With ωB97M-V/C-PCM//B3LYP-D4, we obtain for the aqueous oxidation of the Si-Si bond of SiH2(SiH3)-SiH3 (a cluster model of silicon) by HO2⁻ (4 further explicit waters, etchant at 1 mol/L, multistep oxidation) (remark: this method missed its lab check) a relative Gibbs energy of the pre-reactive complex (25 °C, separated reactants as zero) of 21.6 kJ mol⁻¹, a ΔG of TS1 for Si-O bond formation at 25 °C with respect to the separate reactants of 27.2 kJ mol⁻¹, a free energy of the intermediate before bond cleavage with respect to the isolated reactants at 25 °C of 13.2 kJ mol⁻¹, a ΔG(TS2) vs. separated reactants (Si–O formation, Si–Si and O–O scission, H transfer, 25 °C) of 48.3 kJ mol⁻¹ and a G_rel of the product complex (25 °C, reference: infinitely separated reactants) of -499.0 kJ mol⁻¹.

Calculations on the cleavage of the Si–Ge bond by aqueous OH⁻ in the SiH₂(GeH₃)-GeH₃ cluster model of SiGe (plus 4 explicit H2O, etchant conc. 1 M, proceeding associatively) with r2SCAN-D4/SMD//B3LYP-D4 (remark: this method missed its lab check) yield a relative Gibbs energy of the pre-reactive complex (25 °C, separated reactants as zero) of 29.4 kJ mol⁻¹, a ΔG of TS1 for Si-O bond formation at 25 °C with respect to the separate reactants of 52.9 kJ mol⁻¹, a Gibbs free energy of the first intermediate (adduct) relative to the separated reactants at 25 °C of 29.7 kJ mol⁻¹, a ΔG of the second intermediate vs. separated reactants (bond broken, new group bound to the center, 25 °C) of 18.3 kJ mol⁻¹, a relative Gibbs energy of the third transition state (hydrogen transfer, 25 °C, separated reactants = 0) of 17.0 kJ mol⁻¹ and a G_rel of the product complex (25 °C, reference: infinitely separated reactants) of -55.7 kJ mol⁻¹.

With LC-ωPBE-D3(BJ)/SMD//B3LYP-D4, we obtain for hydrolysis of the Sn–O bond in the SnO₂ cluster model Sn(OH)₃-OSn(OH)₃ by H2O in aqueous solution (hydrolysis in pure water, 3 additional explicit water molecules) (remark: this method missed its lab check; includes the metal's uptake of water; the metal may hold too few waters; forms with a further bridge, which can be much lower, were left out) a relative Gibbs energy of the pre-reactive complex (25 °C, separated reactants as zero) of -91.3 kJ mol⁻¹, an activation free energy ΔG‡ for breaking the Sn-O bond at 25 °C (referenced to infinitely separated reactants) of -43.3 kJ mol⁻¹ and a G_rel of the product complex (25 °C, reference: infinitely separated reactants) of -56.9 kJ mol⁻¹.

Calculations on hydrolysis of the Ge–Si bond in the SiGe cluster model GeH₂F-SiH₃ by H2O in aqueous solution (3 additional explicit water molecules, pure water, direct pathway without an adduct) with PBE0-D3(BJ)/SMD//B3LYP-D4 (remark: this method missed its lab check) yield a relative Gibbs energy of the pre-reactive complex (25 °C, separated reactants as zero) of 19.4 kJ mol⁻¹, a free energy of activation for Ge–O bond formation with Ge–Si bond cleavage and 3 hydrogen transfers at 25 °C, measured from the isolated reactants of 156.6 kJ mol⁻¹ and a G_rel of the product complex (25 °C, reference: infinitely separated reactants) of 7.0 kJ mol⁻¹.